Computed values

compound  theory  result
H in W with 100 ppm Hf at 285 °C  PBE  trap's binding energy 0.239 eV
H in Mo doped with 10 ppm Ti at T = 55 °C  PBE  trap's binding energy 0.206 eV
H in W doped with 1000 ppm Ru at T = 300 °C  Ours   (LDA)  trap's binding energy 0.354 eV; log10 of the apparent D in m²/s -8.844; log10 of the apparent Sieverts' constant in mol/(m³ Pa^½) -5.90; log10 of the permeability in mol/(m s Pa^½) -14.74
H in W doped with 10 ppm Ti at T = 260 °C  VASP (PBEsol)  trap's binding energy 0.292 eV; log10 of the apparent D in m²/s -8.508; log10 of the apparent Sieverts' constant in mol/(m³ Pa^½) -8.11; log10 of the permeability in mol/(m s Pa^½) -16.62